[r2SCAN+rVV10] Si0.5Ge0.5(100)-(2×1), with one Cl on each dimer atom, surface Si atom (bonded to 2 Ge, and to 2 O of the adsorbate; 1.2 Å below the adsorbate-free surface's top heavy atom) beside intact adsorbed RuO4, coverage 0.82 per nm² (remark: one random arrangement of the alloy; at best metastable, as a reacted form is lower; a bond of the surface opens): shortest bond length Si-Ge = 2.43 Å, longest bond length Si-Ge = 2.47 Å, shortest bond length Si-O (to the adsorbate) = 1.68 Å, longest bond length Si-O (to the adsorbate) = 1.69 Å